First-principles data

When a neutral platinum self-interstitial in BaPd8Pt4 (C2/m) (26-atom supercell, elemental reference states) is calculated with MS-B86bl (remark: doubtful: it includes the strain energy of another functional's geometry), the formation enthalpy is 1.78 eV.
When the (11-20) surface of RhAuSn2 (P-3m1) (10.4 Å film) is calculated with LDA, the work function is 4.79 eV.
We ran rev-vdW-DF2 on a tantalum dopant on a zirconium site in ordered Hf1.5Zr0.5BiP (P3m1) (1 of 4 replaced) and found that its average DOS within approximately ±0.4 eV of the Fermi level is 0.288 states/eV per atom.
We ran PBEsol on a cobalt dopant on a nickel site (site 2 of 3) in Fe7Ni6Pt (P4/mmm) (8.33% Co doping) and found that its lattice parameter along the a axis is 2.533 Å, its lattice parameter c is 24.50 Å, its mean distance between the dopant and its 12 nearest neighbours is 2.487 Å and its change in cell volume per atom is 0.040 %.
We ran HSE06 on Al5LaRh (P4/mmm) and found that its average DOS within approximately ±0.4 eV of the Fermi level is 0.228 states/eV per atom.
When a (0001) slab of α-Ga2O3 (R-3c) (6.7 Å thick layer) is calculated with rSCAN, the theoretical E_gap is 3.66 eV. Experimentally, bulk Ga2O3 (α, corundum, R-3c) has a band gap of 5.1 eV.
When CsH2PdRb (Cmcm) is calculated with HSE06, the theoretical E_gap is 1.88 eV.
We ran PBEsol on Zn substituting for V in MgVO3 (Cmcm) (25% Zn) and found that its net μ_spin per cell is 1 μ_B and its maximum site-projected spin moment is 0.526 μ_B.
We ran r2SCAN on a neutral palladium-on-platinum antisite defect in Cu6PdPt (P4/mmm) (32 atoms per supercell) and found that its mean outward displacement of first-shell atoms from the defect site is -0.001 Å and its largest displacement of a host atom is 0.008 Å.
We ran r2SCAN+D3(BJ)-ATM on an yttrium dopant on a calcium site in C2CaN2S2 (C2/c) (12.5% Y doping) and found that its net μ_spin per cell is 1 μ_B and its maximum site-projected spin moment is 0.174 μ_B.
We ran r2SCAN on a neutral zinc-on-scandium antisite defect (8-fold site) in AlSc4Zn3 (R-3m) (32 atoms per supercell) and found that its mean outward displacement of first-shell atoms from the defect site is -0.089 Å and its largest displacement of a host atom is 0.141 Å.
We ran rVV10 on a neutral missing selenium atom (site 3 of 3) in ordered W0.5Mo0.5S0.5Se1.5 (P-6m2) (36-atom supercell, elemental reference states) and found that its formation enthalpy is 2.62 eV.
When Ag substituting for Ir (site 1 of 2) in W2Ir3Co3 (Amm2) (1 in 12) is calculated with r2SCAN+rVV10, the average DOS within approximately ±0.4 eV of the Fermi level is 0.551 states/eV per atom, the degree of spin polarisation around EF is 7.91 %, the net μ_spin per cell is 12.71 μ_B and the maximum site-projected spin moment is 1.559 μ_B.
We ran MACE-MPA-0 (machine-learned potential) on ordered Ba3Sn0.5Ge0.5O (Fm-3m) and found that its bulk modulus K is 42 GPa.
We ran PBEsol on Be2Se5Zn3 (R3m) and found that its theoretical E_gap is 1.86 eV.
When O6PbReSrZn (I-4) is calculated with MS-PBEl, the average DOS within approximately ±0.4 eV of the Fermi level is 0.354 states/eV per atom, the degree of spin polarisation around EF is 70.49 % and the maximum site-projected spin moment is 0.790 μ_B.
We ran PET-OMAD-S+D3(BJ) (machine-learned potential) on CsNa2Bi (Pmmn) (remark: doubtful: it relaxed to a cell whose proportions differ from the given one's by over 8%) and found that its bulk modulus K is 14 GPa.
We ran PBEsol on a neutral barium-on-strontium antisite defect in ordered Ba0.5Sr0.25Ca0.25 (F-43m) (32-atom supercell, elemental reference states) and found that its formation enthalpy is 0.04 eV.
When a (11-20) slab of Fe4Mn3 (R3m) (4.9 Å thick layer) is calculated with PBEsol (remark: not the ground state; doubtful), the work function is 4.13 eV.
When CoRu3Ni3 (Imm2) is calculated with HSE06 (remark: doubtful: the cell isn't fully relaxed), the theoretical E_gap is 0.00 eV.
When a (101)-oriented film of La3N6Ti2 (about 8 Å thick, orientation given in the ordered crystal's axes, with chromium in place of the outermost titanium) is calculated with HSE06, the maximum site-projected spin moment is 1.374 μ_B.
We ran LDA on a (100) slab of As2MnNiSr (I-4m2) (4.0 Å thick layer) and found that its magnetic moment per atom is 0.60 μB/atom.
When a (010) slab of Au2PRbSe4 (I222) (12.0 Å thick layer) is calculated with GAM, the theoretical E_gap is 1.78 eV.
We ran r2SCAN on a boron dopant on a tellurium site (site 2 of 2) in ScTe (P6_3/mmc) (1 of 16 replaced) (remark: doubtful) and found that its substitutional energy is 2.12 eV.
We ran PBEsol on a (100) film of Ti2Pd2In (about 11 Å thick (on the ordered crystal's own axes), with Ag for the outermost Pd) and found that its theoretical E_gap is 0.00 eV.
When the (10-10) surface of Ir7Rh2 (P-31m) (8.1 Å film) is calculated with r2SCAN+SOC, the work function is 4.84 eV.
We ran r2SCAN on a sulfur dopant on a phosphorus site (site 6 of 6) in AsIn7P6 (R3m) (16.7% S doping) and found that its lattice parameter along the a axis is 4.236 Å, its lattice parameter c is 72.18 Å, its mean distance between the dopant and its 4 nearest neighbours is 2.620 Å and its change in cell volume per atom is 2.199 %.
We ran r2SCAN+SOC on a neutral missing yttrium atom in Al2LaY (Fm-3m) (32 atoms per supercell) and found that its average DOS within approximately ±0.4 eV of the Fermi level is 0.460 states/eV per atom.
When bcc Mo is calculated with PBEsol, the average DOS within approximately ±0.4 eV of the Fermi level is 0.637 states/eV per atom.
We ran r2SCAN on a (100) slab of CuK2O2 (I4/mmm) (7.7 Å thick layer) and found that its average distance from each atom to its closest neighbor is 2.061 Å, its geometric slab thickness excluding atomic radii is 5.826 Å and its shortest nearest-neighbor distance is 1.695 Å.
When a (100) slab of Ag8Au (I4/mmm) (4.3 Å thick layer) is calculated with vdW-DF (remark: doubtful), the average DOS within approximately ±0.2 eV of the Fermi level is 0.275 states/eV per atom.
When a (001) slab of Eu5Pd2 (C2/c) (7.6 Å thick layer) is calculated with r2SCAN (remark: doubtful: it includes the strain energy of another functional's geometry), the surface formation energy is 0.77 J/m2.